Q: What does r2SCAN meta-GGA give for the (111) surface of Hf3TaN2 (Cmcm)?
A: The E_surf is 2.58 J/m^2.

Q: What does r2SCAN meta-GGA give for the L12 NbRu3 (110) surface?
A: The E_surf is 2.71 J/m^2.

Task: estimate the r2SCAN+rVV10 result for the intermetallic Nb6MoRu (11-20) surface (R-3m, no. 166).
Answer: E_surf 2.79 J/m^2

Q: What does r2SCAN meta-GGA give for the Ga2GeS (110) surface (I-42d, no. 122)?
A: The E_surf is 0.65 J/m^2.

Task: estimate the r2SCAN meta-GGA result for the intermetallic MnPtAl (10-13) surface (P6_3/mmc, no. 194).
Answer: E_surf 1.55 J/m^2

Task: estimate the r2SCAN meta-GGA result for the intermetallic SrRhBi (100) surface (P2_1/c, no. 14).
Answer: E_surf 0.52 J/m^2

Q: What does r2SCAN meta-GGA give for the half-Heusler TaCoSn (110) surface (no spin)?
A: The E_surf is 2.42 J/m^2.

Q: What does r2SCAN+rVV10 give for the (11-20) surface plane of magnesium gallium selenide Mg3Ga2Se6 (R3, no. 146)?
A: The E_surf is 0.52 J/m^2.